Computed values

AuMg2GaO4 (space group I-42m) by MACE-MPA-0 (machine-learned potential) => E_form -1.9 eV/atom
Ti5Ir (space group P4/mmm) by WC => density of states within about 0.2 eV of the Fermi energy 1.271 states/eV per atom
Y6Ge3Se2S (space group C2/m), +1.5% (001) biaxial strain by SevenNet-l3i5 (machine-learned potential) (remark: without LO-TO splitting) => maximum zone-center phonon frequency (no LO-TO splitting) 192 1/cm
In5PAs4 (space group R3m) by hybrid DFT (HSE06) => mean atomic volume 28 Å³/atom